Calculated properties

B3 Cs1 S5 (P1), +3% [100] uniaxial strain
functional: r²SCAN
volume: 24.0 Å³/atom

Cd6 Mg1 Se5 Te2 (R3m)
functional: r²SCAN
energy of formation: -0.76 eV/atom

Ag1 Ca2 Ga4 Pd3 (P-4m2)
functional: mBEEF
density of states within about 0.2 eV of the Fermi level: 0.495 states/eV per atom

Co2 Fe1 Rh1 (I-4m2), lattice fixed to that of FeIr2Rh
functional: v2-sregTM
density of states within about 0.2 eV of the Fermi level: 0.886 states/eV per atom
mean Fermi velocity: 3.241 10⁵ m/s
spin polarisation near the Fermi level: -59.31 %
largest spin moment on one atom: 2.956 μB

Be1 Mg3 N2 O1 (P4/mmm)
functional: GGA-PBEsol
remark: doubtful
hole mass (harmonic mean over directions): 1.198 m_e

Pt1 Ta2 Te6 (C2/m), lattice fixed to that of PtV2Te6
functional: r²SCAN
density of states within about 0.2 eV of the Fermi level: 0.468 states/eV per atom

Li3 N1 (P6/mmm)
functional: LDA
hole mass (harmonic mean over directions): 1.334 m_e

In3 Sb1 Se6 (P21/m), lattice fixed to that of SbIn3S6
functional: r²SCAN
calculated smallest direct gap: 1.415 eV

Ga1 In3 S3 Te1 (Pm), (001) biaxial strain, ε = -0.5%
functional: r²SCAN
longest distance from Ga to its first shell of neighbours: 2.703 Å
strain normal to the (001) plane: 0.185 %

Be1 S3 Se2 Zn4 (R3m)
functional: MACE-MPA-0 (machine-learned potential)
energy of formation: -0.77 eV/atom

LuCuCoP2 (I-4m2)
functional: LDA
density of states within about 0.2 eV of the Fermi level: 0.297 states/eV per atom

Au3 Ta1 Te4 (P-42m)
functional: r²SCAN
density: 9.223 g/cm³
mean distance to the nearest neighbour: 2.718 Å
lattice constant a: 6.165 Å
lattice constant c: 6.075 Å
mean distance from the Ta site to its 4 nearest neighbours: 2.654 Å